DFT results

single Co adatom on Ta(110) with Au in a quarter of its top layer by r²SCAN+rVV10 (remark: the added element's arrangement is assumed) => adatom–Ta bond length (shortest) at the most stable site 2.40 Å, vertical adatom height in the most favourable adsorption site, referenced to the clean surface's outermost atom 1.49 Å, q_Bader at the most stable adsorption site -0.36 e, abs(μ_spin) on the adatom (Hirshfeld, lowest site) 1.76 μ_B